Simulation summary

* substitutional nitrogen (N_O) with additional hydrogen near the a-Al2O3/a-InGaZnO4 heterointerface, in the amorphous InGaZnO4, 2.7 Å away from interface 2: HISS (remark: one site in one model; a metastable level in HSE06; the glass itself may hold the carrier; includes a wider rearrangement of the stack; an unsure charge correction; its depth differs with its charge; the same calculation in HSE06 missed its lab check) thermodynamic transition level ε(+3/+2) relative to the valence band maximum of amorphous InGaZnO4 2.75 eV, thermodynamic transition level ε(+2/+1) relative to the valence band maximum of amorphous InGaZnO4 3.34 eV
* an O vacancy with added NH near the interface of amorphous SiO2 on amorphous InGaZnO4 (model 2), 0.5 Å into the amorphous InGaZnO4 from interface 2: TASK (remark: one site in one model; one charge is only metastable; the glass itself may hold the carrier; the passivant doesn't stay bonded at the defect; the same calculation in HSE06 missed its lab check) thermodynamic transition level ε(+2/+1) relative to the valence band maximum of amorphous InGaZnO4 -0.01 eV, thermodynamic transition level ε(+2/0) relative to the valence band maximum of amorphous InGaZnO4 -0.01 eV, thermodynamic transition level ε(+1/0) relative to the valence band maximum of amorphous InGaZnO4 -0.01 eV